First-principles data

r²SCAN predicts that BaMg$_3$Cu in Pm$\bar{3}$m has a spontaneous magnetization of 0.076 T and a spin polarization P at the Fermi energy of 35 %. r²SCAN+U gives V$_3$O$_5$F in P2$_1$ a spontaneous magnetization of 0.51 T and a spin polarization P at the Fermi energy of 100 %.